| crystal | system | theory | remark | result |
|---|---|---|---|---|
| hydroxylated monoclinic HfO2(-111) surface (2.3 terminal OH/nm², 2.3 bridging OH/nm²) | C atom (bonded to O and Cr, and to O of the surface) of intact adsorbed Cr(CO)6, areal coverage of 0.76 per square nanometer | r²SCAN+rVV10 | a bond of the surface opens | bond distance R(C–O) 1.32 Å; bond distance R(C–Cr) 2.07 Å; distance from adsorbate C to the bonded surface O atom 1.28 Å; height relative to the topmost heavy atom of the surface before adsorption 0.5 Å |
| Ir(111), with a quarter layer of O in fcc hollows (2×2) | C atom (in C4CrO4; bonded to O and Cr; one of 3 alike) of reacted Cr(CO)6 (split into C4CrO4 (on Ir), CO2 (with O from the slab, with no bond to the surface) and CO (on Ir)), coverage 0.98 per nm² | r²SCAN+rVV10 | other products may be lower | bond distance R(C–O) 1.15 Å; bond distance R(C–Cr) 1.84 Å; height relative to the topmost heavy atom of the surface before adsorption 2.0 Å |